Simulation summary

According to r2SCAN, BaAgO2 (Cmmm) (on the lattice of SrAgO2) has a density of states within about 0.2 eV of the Fermi level of 0.364 states/eV per atom. According to v2-sregTM, tetragonal Fe3GaAl2 (P4/mmm) ((001)-plane biaxial strain: -2.4%) has a density of states within about 0.2 eV of the Fermi level of 1.021 states/eV per atom, a spin polarisation near the Fermi level of -75.59 % and a largest spin moment on one atom of 0.816 μB. According to r2SCAN+rVV10, L12 TaRh3 (uniaxial strain ∥ [001]: -1.2%) has a density of states within about 0.2 eV of the Fermi level of 0.478 states/eV per atom, a mean Fermi velocity of 5.634 10⁵ m/s, an energy relative to the unstrained cell of 2.249 meV/atom and a uniaxial stress, positive in tension of -4.061 GPa. According to WC, orthorhombic CaLaPdAg (Amm2) has a density of states within about 0.2 eV of the Fermi level of 0.713 states/eV per atom and a mean Fermi velocity of 3.962 10⁵ m/s. At the PBEsol level, tetragonal BaYAu2 (P4/mmm) (remark: doubtful) shows a density of states within about 0.2 eV of the Fermi level of 0.761 states/eV per atom. According to GFN1-xTB (tight binding), Si3CGe2 (I-4m2) (-2.4% uniaxial strain along [110]) has a density of states within about 0.2 eV of the Fermi level of 0.067 states/eV per atom, an energy relative to the unstrained cell of 3.480 meV/atom and a uniaxial stress, positive in tension of -2.383 GPa. At the r2SCAN level, WMnFeAl (F-43m) (-1% biaxial strain in the (001) plane) shows a density of states within about 0.2 eV of the Fermi level of 0.144 states/eV per atom, an energy relative to the unstrained cell of 4.138 meV/atom and a mean in-plane stress, positive in tension of -5.441 GPa. According to r2SCAN+SOC, orthorhombic CoNiAgIr (Pmm2) (uniaxial strain ∥ [010]: -1%) has a density of states within about 0.2 eV of the Fermi level of 0.886 states/eV per atom, a largest spin moment on one atom of 2.094 μB and a largest orbital moment on one atom, in size of 0.108 μB.